Au3NbTe4 [P-43m, No. 215] was studied in PBEsol, where its bulk modulus equals 31 GPa.